Q: What does PET-MAD-S 1.6 (machine-learned potential) give for orthorhombic PbHfSe₃ in Amm2, no. 38?
A: The lowest zone-centre optic mode frequency (negative when imaginary) is -40.62 cm⁻¹.

Task: estimate the rev-vdW-DF2 result for trigonal Li₂HfBr₆ in P3̄1m, no. 162.
Answer: lowest zone-centre optic mode frequency (negative when imaginary) 63.38 cm⁻¹

Task: estimate the rVV10 result for rhombohedral Zr₃VSe₈ in R3̄m, no. 166.
Answer: lowest zone-centre optic mode frequency (negative when imaginary) 53.72 cm⁻¹

Task: estimate the PET-OMat-S (machine-learned potential) result for rhombohedral Ba₃Te₂O₉ in R3̄m, no. 166.
Answer: lowest zone-centre optic mode frequency (negative when imaginary) -159.4 cm⁻¹

Task: estimate the SevenNet-l3i5 (machine-learned potential) result for ScBiSe3 in P-1.
Answer: lowest zone-centre optic mode frequency (negative when imaginary) 32.52 cm⁻¹

Task: estimate the DFT-PBEsol result for rhombohedral Ge₃Si₃N₈ in R3, no. 146 (+1.5% biaxial strain in the (0001) plane, other dimensions held).
Answer: lowest zone-centre optic mode frequency (negative when imaginary) 172.8 cm⁻¹, direction-averaged optical dielectric constant 5.293, orientationally averaged refractive index in the long-wavelength limit 2.301 and refractive index difference ne − no -0.006

Task: estimate the MACE-MPA-0 (machine-learned potential) result for monoclinic Pb₃Zn₃S₂Se₄ in Cm, no. 8.
Answer: lowest zone-centre optic mode frequency (negative when imaginary) 11.13 cm⁻¹

Q: What does MACE-MPA-0 (machine-learned potential) give for AgHfNbC in P2/m?
A: The lowest zone-centre optic mode frequency (negative when imaginary) is 47.27 cm⁻¹.

Q: What does DFT-PBEsol give for tetragonal CaCN₂ (calcium cyanamide) in I4̄2d, no. 122?
A: The lowest zone-centre optic mode frequency (negative when imaginary) is 41.49 cm⁻¹, the direction-averaged optical dielectric constant is 2.836, the orientationally averaged refractive index in the long-wavelength limit is 1.684 and the refractive index difference ne − no is 0.344.

Task: estimate the SevenNet-l3i5 (machine-learned potential) result for Pt3Al4 in R-3m.
Answer: lowest zone-centre optic mode frequency (negative when imaginary) 57.25 cm⁻¹

Q: What does DFT-PBEsol give for tetragonal Cs₂InF₅ in P4/mmm, no. 123?
A: The lowest zone-centre optic mode frequency (negative when imaginary) is 36.95 cm⁻¹.

Q: What does r²SCAN+D3(BJ) give for orthorhombic C₂N₂O₃ in Pnma, no. 62?
A: The lowest zone-centre optic mode frequency (negative when imaginary) is 29.74 cm⁻¹.